Simulation summary

crystal	symmetry	system	method	result
cubic InP	F-43m	B-on-P substitution (BP)	r2SCAN+rVV10	nearest-neighbour B–In distance, charge state -1 2.25 Å; distance of the B atom from the lattice site, charge -1 0.02 Å
ordered InAs0.25P0.75	P-43m	B-on-P substitution (BP), alloy with an ordered atomic arrangement	HSE06	nearest-neighbour B–In distance, charge state 0 2.34 Å; distance of the B atom from the lattice site, charge 0 0.01 Å; nearest-neighbour B–In distance, charge state -1 2.29 Å; distance of the B atom from the lattice site, charge -1 0.02 Å; nearest-neighbour B–In distance, charge state -2 2.25 Å; distance of the B atom from the lattice site, charge -2 0.01 Å